Computed values

HSE06 predicts that P on In's site in wurtzite InN (P63mc) (with the pure elements as reservoirs) (remark: an unsure finite-size correction; not checked against measurements) has an energy of defect formation with the Fermi level at the gap centre of -2.85 eV, a q minimizing the formation energy E$_{f}$(q) at E$_{F}$ = E$_{g}$/2 above the VBM of 2 e and an E$_{f}$(q = +2, E$_{F}$ = E$_{VBM}$) of -3.52 eV.
r²SCAN-D4//ωB97X-D3(BJ) gives the gas-phase ion-pair formation e⁻ + InMe(SH) → In(SH)⁺ + CH3⁻ + e⁻ (remark: not checked against measurements) a thermodynamic energy threshold E$_{thr}$ at 0 K of 9.40 eV.
PBEsol ΔSCF on r²SCAN+rVV10 geometries gives an F atom (bonded to Si, and to Al of the surface; one of 2 alike) of intact adsorbed SiF4 on clean RuAl(110) (surface coverage 1.00 nm⁻²) (remark: not checked against measurements; partly dissociated, with a bond stretched by over 18%; at best metastable, as a reacted form is lower) a F 1s binding energy shift relative to F bonded to Si in gas-phase SiF$_{4}$ (work function of the adsorbate-free surface added) of -4.89 eV.
r²SCAN+rVV10 predicts that monoclinic P21/c ZrO$_{2}$ co-doped with In (6.25%) and Ta (6.25%) on the cation sublattice (stress-free, Zr$_{28}$In$_{2}$Ta$_{2}$O$_{64}$ SQS supercell, one configuration) has an ECN of O of 3.4 and an average bond length l$_{av}$ of O of 2.136 Å.
optB88-vdW//rev-vdW-DF2 predicts that the reaction CH2C(O)CHCO* → CH2C(CH)O* + CO* on Rh(111) (remark: the same calculation in rev-vdW-DF2 missed its lab check) has a forward barrier E$_{a}$,fwd, referenced to the adsorbed reactant of 0.81 eV.
transition-state theory on r²SCAN+rVV10 predicts that bis(ethylcyclopentadienyl)ruthenium adsorbed on a full inhibitor layer of aniline (bound by aniline → C6H6N* + ½ H2; 1.9 per nm²) on pristine Ru(0001) (cell footprint 1.57 nm²) (remark: not checked against measurements; with estimated vibrations) has an activation energy for molecular desorption from the Arrhenius equation at 250 °C of 0.92 eV, a log10 of the pre-exponential factor for molecular desorption in s⁻¹ at 250 °C of 18.2, a common logarithm of k$_{des}$ in s⁻¹ for the molecularly adsorbed species leaving intact at 150 °C of 7.2, a common logarithm of k$_{des}$ in s⁻¹ for the molecularly adsorbed species leaving intact at 250 °C of 9.3 and a common logarithm of k$_{des}$ in s⁻¹ for the molecularly adsorbed species leaving intact at 350 °C of 10.8.
r²SCAN gives an As dangling bond (backed by one As, one Ga and one In) near the interface of Al2O3 on As-terminated In0.5Ga0.5As(001) (0.9 Å into the In0.5Ga0.5As from interface 1, the upper As-terminated (001) face of In0.5Ga0.5As against Al2O3, Fermi level at the VBM of In0.5Ga0.5As, against H2 molecules) (remark: one site in one model; the carrier is trapped on other atoms nearby; not checked against measurements) a formation energy starting from the H-saturated site, charge state q = 0 of 0.52 eV.
PBEsol at r²SCAN's lattice predicts that the Si self-interstitial (Si$_\text{i}$) in 4H-SiC (P6$_{3}$mc) (4H structure, charge state -2, defect point group C1) (remark: further local modes may be missing) has an average distance between the defect Si atom and 2 neighboring C atoms of 1.861 Å.
ωB97M-V//ωB97X-D3(BJ) gives the product complex of the gas-phase ligand exchange HfF4 + AlH3 → HfHF3 + AlH2F (singlet) (remark: not checked against measurements) a H − H(separated reactants) at 298 K of -121.0 kJ/mol.
PW6B95-D3(BJ)//ωB97X-D3(BJ) predicts that the gas-phase ligand exchange InCp + AlH3 → InH + AlH2Cp (remark: not checked against measurements) has an enthalpy change of the reaction at 298 K of 77.7 kJ/mol.
r²SCAN+rVV10//rev-vdW-DF2 predicts that the reaction HCOOH* → CHOH* + O* on Mo(110) precovered with 5.3 Br per nm² (1.12 nm² cell) (remark: the same calculation in rev-vdW-DF2 missed its lab check on clean surfaces' barriers; the layer rearranges into a higher form than its reference, and a lower one may exist; an adsorbed state may be short-lived; the barrier may be too high, as the path starts above the reactants' lowest state) has an activation energy of the reverse reaction from the separately adsorbed products of 1.34 eV.
r²SCAN+rVV10//rev-vdW-DF2 gives SiI$_{2}$CH$_{3}$ adsorbate on PtSi(011) with Si termination, indexed with axes b < a < c (remark: the same calculation in rev-vdW-DF2 missed its lab check) an energy of formation from CH$_{4}$(g), SiH$_{4}$(g), HI(g) and H$_{2}$(g) of -2.85 eV.
PBEsol predicts that wurtzite GaN with 50% Sc on the cation sublattice, the Sc atoms occupying only every other basal plane (Ga$_{24}$Sc$_{24}$N$_{48}$ periodic cell, no epitaxial constraint, relaxed lattice, free of domain walls) (remark: the same calculation in r2SCAN+rVV10 missed its lab check) has a piezo coefficient d33 of 16.1 pm/V, a piezo coefficient d31 of -6.1 pm/V, a piezo coefficient d15 of -5.5 pm/V and an effective d33,f of a film clamped by its substrate, along c of 8.57 pm/V.
RPBE//r²SCAN+rVV10 predicts that the reaction Ru(dmpd)2 → C14H21Ru* + H* (by C-H scission, on the surface's metal atoms; Ru(dmpd)2 = bis(2,4-dimethylpentadienyl)ruthenium) on bare cubic TaN(100), distorted (cell footprint 1.54 nm²) (remark: r2SCAN+rVV10 missed its lab check on barriers; its electronic state is in doubt; other bonds change too; the ideal slab's distortion is peculiar to this cell) has an E$_{TS}$ relative to the separated reactants of -0.88 eV.
r²SCAN-D4//ωB97X-D3(BJ) gives C$_{2}$H$_{3}$⁻ formation by dissociative electron capture in gaseous AlH(vinyl) with loss of neutral AlH (remark: not checked against measurements) a thermodynamic energy threshold E$_{thr}$ at 0 K of 1.99 eV.
r²SCAN gives an In atom (bonded to 5 O; 2.99 Å from the defect) at interstitial H (charge +1; as a hydroxyl; nearest metals Ga at 2.5 Å, Ga at 2.6 Å, In at 2.7 Å, In at 3.0 Å and In at 3.0 Å) in amorphous ternary oxide containing indium and gallium in a mole ratio of 1 to 1 (remark: not checked against measurements; a learned potential made the glass; without the cell's charged background, about 0.2 eV higher per unit of positive charge; with the core hole its sign may differ) an initial-state contribution to the In 1s binding energy shift from the average over In atoms in the defect-free film of 0.07 eV and an initial-state indium 1s core-electron binding energy minus that of the same atom without the defect of 0.11 eV.